formula & symmetry & case & theory & result & expt. \\
\hline
Au$_2$Nb & P6/mmm, No. 191 & - & LDA & lowest optical phonon at the zone centre (negative if imaginary) 47.30 cm⁻¹ & - \\
Mo$_2$NbPt & P4$_2$/mmc, No. 131 & - & PBEsol & lowest optical phonon at the zone centre (negative if imaginary) 61.08 cm⁻¹ & - \\
Hf$_2$KO$_6$Sr & P4/mmm, No. 123 & - & SevenNet-0 (machine-learned potential) & lowest optical phonon at the zone centre (negative if imaginary) -61.42 cm⁻¹ & - \\
O$_8$PSr$_3$V & R3m, No. 160 & P = 10 GPa & r²SCAN & lowest optical phonon at the zone centre (negative if imaginary) 35.49 cm⁻¹ & - \\
GeNi$_3$Zr$_8$ & P422, No. 89 & with the lattice vectors of Zr$_8$Si$_3$Ge & r²SCAN & lowest optical phonon at the zone centre (negative if imaginary) 61.55 cm⁻¹ & - \\
NbO$_4$Y & Cmcm, No. 63 & - & MACE-MPA-0 (machine-learned potential) & lowest optical phonon at the zone centre (negative if imaginary) 80.82 cm⁻¹ & - \\
AgCl$_5$Na$_4$ & R$\bar{3}$m, No. 166 & - & r²SCAN & lowest optical phonon at the zone centre (negative if imaginary) 47.30 cm⁻¹; mean electronic relative permittivity 2.708; long-wavelength refractive index (mean over directions) 1.646; birefringence (extraordinary less ordinary index) -0.032 & - \\
MgO & I4/m, No. 87 & - & PBEsol & lowest optical phonon at the zone centre (negative if imaginary) 115.3 cm⁻¹; mean electronic relative permittivity 2.722; long-wavelength refractive index (mean over directions) 1.650; birefringence (extraordinary less ordinary index) 0.013 & MgO (Fm-3m): refractive index = 1.7366 (at 589 nm, isotropic); MgO (phase not stated): electronic permittivity = 2.95 (square of refractive index, labelled sodium D line) \\
S$_3$Se$_5$W$_4$ & P3m1, No. 156 & ε$_{biax}$ = +2.4% in the (0001) plane & rVV10 & lowest optical phonon at the zone centre (negative if imaginary) 14.50 cm⁻¹ & - \\
As$_3$Cu$_2$PY$_2$Zn$_2$ & Cm, No. 8 & ε$_{biax}$ = +2% in the (001) plane & PET-OMAD-S (machine-learned potential) & lowest optical phonon at the zone centre (negative if imaginary) 61.70 cm⁻¹ & - \\
AuMgPd & I4mm, No. 107 & - & PBEsol & lowest optical phonon at the zone centre (negative if imaginary) 115.9 cm⁻¹ & - \\
ZnLi3 & Pm-3m & on the lattice of ZnAg3 & PBEsol & lowest optical phonon at the zone centre (negative if imaginary) 186.3 cm⁻¹ & - \\
Sc2MgS4 & R3m & - & PBEsol & lowest optical phonon at the zone centre (negative if imaginary) 59.96 cm⁻¹; mean electronic relative permittivity 6.495; long-wavelength refractive index (mean over directions) 2.549 & - \\
Heusler Co$_2$FeGa & - & -1.5% uniaxial deformation along [111] & PBEsol & lowest optical phonon at the zone centre (negative if imaginary) 219.8 cm⁻¹ & - \\
Li2Hg2PSb & R3m & -1.5% uniaxial strain along [1-100] & PET-MAD-S 1.6 (machine-learned potential) & lowest optical phonon at the zone centre (negative if imaginary) 22.96 cm⁻¹ & - \\
CoPt2Cu & Pmmm & - & PBEsol & lowest optical phonon at the zone centre (negative if imaginary) 87.51 cm⁻¹ & - \\